| Compound | Space group | Case | Functional | Remark | Maximum host-atom displacement [Å] |
|---|---|---|---|---|---|
| In2Ga4P3As3 | P-4m2 | neutral P interstitial, 24-atom cell | r2SCAN | - | 1.121 |
| Ga$_{5}$Al$_{2}$P$_{7}$ | R3m, rhombohedral | neutral Li interstitial defect (Li$_\text{i}$), 42-atom supercell | r2SCAN | - | 0.066 |
| ordered Ga$_{0.8}$Al$_{0.2}$P$_{0.8}$As$_{0.2}$ | I-4m2, tetragonal | neutral native Ga interstitial (Ga$_\text{i}$), 50-atom supercell | r2SCAN | - | 0.195 |
| SrGa$_{6}$ | P4/mmm, tetragonal | neutral B interstitial defect (B$_\text{i}$), 28-atom supercell | PBEsol | - | 0.065 |
| Sc4BiSe2 | P21/m | neutral Sc vacancy (8-fold site), 28-atom cell | r2SCAN | - | 0.205 |
| TaMoCo$_{5}$Al | Amm2, orthorhombic | neutral H interstitial defect (H$_\text{i}$), 32-atom supercell | r2SCAN | doubtful | 0.132 |
| ordered Rb$_{1.5}$K$_{0.5}$NaBi | P3m1, trigonal | neutral Li interstitial defect (Li$_\text{i}$), 32-atom supercell | r2SCAN | - | 1.940 |
| ordered Sr$_{0.25}$Ca$_{0.75}$Au | P4/mmm, tetragonal | neutral native Ca interstitial (Ca$_\text{i}$), 32-atom supercell | r2SCAN | - | 1.335 |
| KNaTiF$_{6}$ | P312, trigonal | neutral O interstitial defect (O$_\text{i}$), 27-atom supercell | r2SCAN | - | 1.117 |
| Ti8GaC4 | I4/m | neutral O interstitial, 26-atom cell | r2SCAN | - | 0.421 |
| HfTa$_{3}$C$_{2}$ | P6$_{3}$/mmc, hexagonal | neutral H interstitial defect (H$_\text{i}$), 48-atom supercell | r2SCAN | - | 0.085 |
| KScSe$_{2}$ | R-3m, rhombohedral | neutral H interstitial defect (H$_\text{i}$), 28-atom supercell | r2SCAN | - | 0.210 |
| CaIn$_{2}$TiO$_{6}$ | R3, rhombohedral | neutral native Ca interstitial (Ca$_\text{i}$), 40-atom supercell | r2SCAN | - | 0.539 |
| Ca$_{5}$TaN$_{4}$F$_{2}$ | Amm2, orthorhombic | neutral N vacancy defect (VN) (5-fold site), 36-atom supercell | r2SCAN | - | 0.617 |
| HfZrCS | P6$_{3}$mc, hexagonal | neutral native Zr interstitial (Zr$_\text{i}$), 32-atom supercell | r2SCAN | - | 1.861 |
| Ta$_{8}$Pt | I4/mmm, tetragonal | neutral H interstitial defect (H$_\text{i}$), 27-atom supercell | r2SCAN | - | 0.051 |
| SrMnTeO6 | P312 | neutral Sr interstitial, 27-atom cell | HSE06 | doubtful: the result may have an error that comes from the set-up or the analysis | 2.753 |
| Ta$_{3}$VN$_{4}$ | P-6m2, hexagonal | neutral native N interstitial (N$_\text{i}$), 32-atom supercell | r2SCAN | - | 0.571 |
| Au$_{4}$Al$_{3}$ | I4/mmm, tetragonal | neutral H interstitial defect (H$_\text{i}$), 35-atom supercell | r2SCAN | - | 0.342 |
| Li$_{2}$HgHF$_{6}$ | C2/m, monoclinic | neutral native Li interstitial (Li$_\text{i}$), 30-atom supercell | r2SCAN | - | 0.306 |
| Ca3Mg7Ag4 | C2/m | neutral Mg interstitial, 42-atom cell | r2SCAN | - | 0.745 |
| ordered Cd$_{0.5}$Hg$_{0.5}$C$_{2}$N$_{2}$S$_{2}$ | P1, triclinic | neutral native C interstitial (C$_\text{i}$), 28-atom supercell | r2SCAN | - | 1.002 |
| Zn$_{3}$Ga$_{3}$Al | R-3, rhombohedral | neutral He interstitial defect (He$_\text{i}$), 28-atom supercell | r2SCAN | - | 1.341 |
| MgLaZn$_{2}$In | I-4m2, tetragonal | neutral Mg antisite on the Zn site (MgZn), 25-atom supercell | r2SCAN | - | 0.112 |
| ordered WS$_{0.5}$Se$_{1.5}$ | P3m1, trigonal | neutral native W interstitial (W$_\text{i}$), 48-atom supercell | r²SCAN+rVV10 | - | 1.062 |
| Ir$_{2}$AuZn$_{3}$ | Cmmm, orthorhombic | neutral Au antisite on the Ir site (AuIr), 24-atom supercell | r2SCAN | - | 0.067 |
| KH$_{3}$Cu$_{2}$P$_{2}$O$_{8}$F$_{2}$ | C2/m, monoclinic | neutral native F interstitial (F$_\text{i}$), 36-atom supercell | r2SCAN | - | 0.789 |
| AuIn2Sn2Sb | R-3m | neutral Sn interstitial, 24-atom cell | PBEsol | doubtful: the cell, or its vacuum, may be too small for this result | 2.957 |
| SnPt$_{3}$SSe$_{7}$ | P3m1, trigonal | neutral O interstitial defect (O$_\text{i}$), 48-atom supercell | r²SCAN+D3(BJ) | - | 0.564 |
| Mo3VS3Te5 | P1 | neutral S interstitial, 24-atom cell | r²SCAN+rVV10 | doubtful: the cells may differ in a second way, such as a distortion that only some of them made, so their differences needn't come from the stated change | 1.827 |
| Sc$_{2}$Cu$_{2}$Bi | P4/mbm, tetragonal | neutral Cu vacancy defect (VCu), 30-atom supercell | r2SCAN | - | 0.088 |
| ordered InAs$_{0.4}$Sb$_{0.6}$ | Cm, monoclinic | neutral O interstitial defect (O$_\text{i}$), 30-atom supercell | r2SCAN | - | 0.424 |